Calculated properties

With GGA-PBEsol, we obtain for ordered In0.5Al0.5N (Cm) (ε_biaxial = +1%, strain plane (10-10) in the ordered-cell basis) a calculated largest spacing between adjacent energy levels near the Fermi level of 0.801 eV and a calculated occupied-unoccupied gap of 0.801 eV. Experiment gives In0.5Al0.5N (alloy, wurtzite, P63mc) an optical gap of 2.56 eV (film, sputtered on sapphire, degenerate n-type 10^20-10^21 cm-3, Burstein-Moss shifted).